Calculated properties

| Crystal | Space group | System | Method | Remark | Result |
|---|---|---|---|---|---|
| hydroxyl-terminated α-Al2O3(0001) at a bridging OH coverage of 15.3 nm⁻² | - | C atom (in C7H9Ru; bonded to 2 H and 2 C) of the adsorbed product of the step O-H* + Ru(EtCp)2 → O-Ru(EtCp)* + EtCpH, adsorbate coverage of 0.73 per nm² | r2SCAN+rVV10 | the product may have lower forms | length of the C–H bond 1.10 Å; length of the shortest carbon–carbon bond 1.50 Å; longest C–C bond length 1.52 Å; vertical position with respect to the top non-H surface atom prior to adsorption 3.4 Å |
| bare Co(0001) | - | bis(cyclopentadienyl)cobalt adsorbed on a full inhibitor layer of (dimethylamino)trimethylsilane (bound by SiMe3(NMe2) → SiC5H14N* + ½ H2; 2.0 per nm²), 1.47 nm² cell | transition-state theory on optB88-vdW//r2SCAN+rVV10 | not checked against measurements; its electronic state is in doubt; with estimated vibrations | Arrhenius activation energy of molecular desorption at 250 °C 0.77 eV; log10 of the rate coefficient for molecular desorption in s⁻¹ at 150 °C 7.3; log10 of the rate coefficient for molecular desorption in s⁻¹ at 250 °C 9.0; log10 of the rate coefficient for molecular desorption in s⁻¹ at 350 °C 10.2 |
| a-GaZnO (Ga:Zn = 1:1) | - | Ga atom (neighbours O at 1.92, 1.96, 2.02, 2.08, 2.10 and 2.21 Å; nearest metal Zn at 2.96 Å; 4.66 Å from the defect) at an O vacancy (charge +1; the missing O was bonded to 1 Ga and 2 Zn; nearest metals Zn at 1.7 Å, Ga at 1.9 Å, Zn at 2.1 Å, Ga at 3.1 Å and Ga at 3.4 Å) | LAK on r2SCAN geometries | not checked against measurements; a learned potential made the glass; the isotropic part lacks core polarization; this form is never the stable one in HSE06 | isotropic hyperfine parameter for ⁶⁹Ga 21.8 MHz; smallest-magnitude principal value of the ⁶⁹Ga hyperfine tensor 20.8 MHz; ⁶⁹Ga HFC tensor principal value of intermediate magnitude 20.9 MHz; ⁶⁹Ga hyperfine principal value (largest in magnitude) 23.6 MHz |
| the reaction cyclo[C(CC)CCCHCHCH]* → cyclo[C(C)CCCHCHCH]* + C* on Ru(10-15) | - | - | optB88-vdW//rev-vdW-DF2 | the same calculation in rev-vdW-DF2 missed its lab check | forward activation barrier from the adsorbed reactant 1.50 eV |
| bare Si(001)-2×1 surface with one Sn atom occupying the closest equivalent top-layer position that has no bond to the site | - | reaction PH3(g) → PH2* + H* (dissociative adsorption) at the two atoms of one dimer (bare Si and bare Si), 2.36 nm² simulation cell | r2SCAN+rVV10 | - | P-Si internuclear distance across the new bond in the optimized product structure 2.27 Å; H-Si internuclear distance across the new bond in the optimized product structure 1.49 Å |
| Mg-Si codoped zincblende GaN with 16.7% and 16.7% of the cations replaced, respectively | - | stress-free, Ga32Mg8Si8N48 SQS supercell, one configuration | r2SCAN+rVV10 | not checked against measurements | lattice parameter a 4.461 Å |
| ZnInGaO4 | R3m | Fe in an interstitial position (Fe_{i}), ordered structure, charge state +3, 5 unpaired electrons, phonon-carrier scattering neglected, defect concentration 1×10²⁰ cm⁻³, directionally averaged | PBEsol (partly with r2SCAN force constants) + T-matrix and Boltzmann transport | the same calculation in r2SCAN missed its lab check on dopants that give free carriers; the defect's scattering is probably a little low; leaves out scattering by the defect's spin or reorientation; the real, disordered material conducts heat much less well | phonon thermal conductivity at room temperature including only the defect's force-constant perturbation and not its mass 15.1 W m⁻¹ K⁻¹ |
| gas-phase dissociative electron attachment e⁻ + LaMe2(OH) → LaMe(OH) + CH3⁻ | - | - | PBE0-D3(BJ)//ωB97X-D3(BJ) | not checked against measurements | 0 K thermochemical threshold energy 2.59 eV |